First-principles data

CuAg (Pmmn) by r²SCAN+SOC → formation energy 0.14 eV per atom
RbK₂LuBr₆ (R3) by rev-vdW-DF2 → formation energy -2.10 eV per atom
HfZrO2 (P321) by r2SCAN meta-GGA → formation energy -2.85 eV per atom
Zr4Al5B3 (P-6m2) by PET-OMAD-S (machine-learned potential) → formation energy -0.40 eV per atom
FrNS₃ (R3m) by PET-MAD-S 1.6 (machine-learned potential) → formation energy -0.11 eV per atom
CuInGa₄O₈ (F4̄3m) by r2SCAN meta-GGA → formation energy -1.81 eV per atom
CsAgSnCl₆ (P312) by SCAN (remark: doubtful: it includes the strain energy of another functional's geometry) → formation energy -1.32 eV per atom
La2IrAg (P21/m) by DFT (PBEsol) → formation energy -0.51 eV per atom
GeB₂ZrS₃O₃ (P1) by r2SCAN meta-GGA → formation energy -1.68 eV per atom
K₂RuO₂F (P3̄m1) by RPA@r²SCAN → formation energy -1.71 eV per atom
K₃O₄Br (I4/mmm) by r2SCAN meta-GGA → formation energy -1.06 eV per atom
CaY₂Ru (P4/mmm) by LAK → formation energy -0.26 eV per atom
Rb₅NaH₆ (P6̄2m) by SevenNet-l3i5 (machine-learned potential) → formation energy -0.13 eV per atom
Hf₂ZrS₂Te₂Se₂ (C2/m) by DFT-LDA (remark: doubtful: it includes the strain energy of another functional's geometry) → formation energy -1.28 eV per atom
Ti₂Al₃ (Fdd2) by DFT-LDA (remark: doubtful: it includes the strain energy of another functional's geometry) → formation energy -0.39 eV per atom
Ti₂VMo₂ (R3̄m) by DFT (PBEsol) → formation energy -0.08 eV per atom
cubic TiAl₃ by optB88-vdW → formation energy -0.39 eV per atom [measured: TiAl3 (DO22, I4/mmm): formation enthalpy = -146.4 kJ/mol (298 K)]
SrTaPt (P4/nmm) by r2SCAN meta-GGA → formation energy -0.46 eV per atom
Ag₂Cu₃Al₂ (C2/m) by optB88-vdW (remark: doubtful: it includes the strain energy of another functional's geometry) → formation energy -0.10 eV per atom
Ta3Mo (Immm) by HSE06 hybrid DFT → formation energy -0.13 eV per atom
MgLu₂N (P6₃/mmc) by PET-OMat-S (machine-learned potential) → formation energy -0.88 eV per atom
La₂Cu₃Ge (Pmm2) by HSE06 hybrid DFT → formation energy -0.43 eV per atom
ordered HgS₀.₂Se₀.₈ (R3m) by SCAN (remark: doubtful: it includes the strain energy of another functional's geometry) → formation energy -0.18 eV per atom
Li₂MoOF₅ (Cm) by vdW-DF2 (remark: doubtful: it includes the strain energy of another functional's geometry) → formation energy -2.96 eV per atom
MgCd₃S₃Se (Cm) by optB88-vdW (remark: doubtful: it includes the strain energy of another functional's geometry) → formation energy -0.92 eV per atom
PbSn₄S₅ (R3̄m) by DFT (PBEsol) → formation energy -0.49 eV per atom
TiTaP (Pmmn) by rVV10 (remark: doubtful: it includes the strain energy of another functional's geometry) → formation energy -0.64 eV per atom
ZrCu₂ (Cmcm) by DFT (PBEsol) → formation energy -0.05 eV per atom
AuPdIn2 (Pm) by SevenNet-0 (machine-learned potential) (remark: doubtful) → formation energy -0.35 eV per atom
half-Heusler HfIrSb (F-43m) by DFT-LDA → formation energy -0.93 eV per atom
Cu₂AlInW₄O₁₆ (C2) by mBEEF (remark: doubtful: it includes the strain energy of another functional's geometry) → formation energy -2.09 eV per atom
MgHgZnCdTe4 (Cm) by r2SCAN meta-GGA → formation energy -0.58 eV per atom